[DFT-r2SCAN] ordered CdS0.5Se0.5 (space group Pmmn, orthorhombic), (100) surface plane, 7.8 Å thick film: electron affinity = 4.77 eV